Calculated properties

Task: estimate the HSE06 on r2SCAN geometries result for an O atom (bonded to 1 Ga and 2 Zn; 1.50 Å from the defect) at interstitial H (charge -1; as a hydroxyl; nearest metals Zn at 2.5 Å, Zn at 2.5 Å, Zn at 2.6 Å, Zn at 2.6 Å and Zn at 2.9 Å) in amorphous Ga-Zn-O with Ga:Zn = 1:5 (remark: such values missed their lab check; a learned potential made the glass; it may ionize in a larger cell; metals trap two of the electrons, and in HSE06 such forms are almost never as stable as charge +1; includes a lasting rearrangement of the glass).
Answer: oxygen-17 quadrupolar coupling C_Q 2.61 MHz

Q: What does LAK on r2SCAN geometries give for an O atom (bonded to 1 In, 1 Ga and 1 Zn at 1.83 to 2.18 Å) in amorphous In-Ga-Zn oxide (In:Ga:Zn = 1:1:2) (defect-free, quenched sample 8) (remark: such values missed their lab check; a learned potential made the glass)?
A: The oxygen-17 quadrupolar coupling C_Q is 2.99 MHz.